Calculated properties

intermetallic La2Yb (P-3m1) by DFT (r2SCAN) -> formation enthalpy 0.00 eV per atom